Task: estimate the r2SCAN with spin–orbit coupling result for holes in zinc oxysulphate [Cmcm].
Answer: Seebeck coefficient S at T = 600 K and doping concentration 1e+18 cm⁻³ 694 μV/K, Seebeck coefficient S at T = 600 K and doping concentration 1e+19 cm⁻³ 495 μV/K, Seebeck coefficient S at T = 600 K and doping concentration 1e+20 cm⁻³ 299 μV/K and Seebeck coefficient S at T = 600 K and doping concentration 1e+21 cm⁻³ 112 μV/K

Task: estimate the DFT-r2SCAN result for NiAs-type manganese monoselenide [P6₃/mmc].
Answer: F_vib(50 K) 24 meV per atom, F_vib(100 K) 20 meV per atom, F_vib(200 K) -3 meV per atom, F_vib(298 K) -37 meV per atom, F_vib(600 K) -185 meV per atom and F_vib(1000 K) -441 meV per atom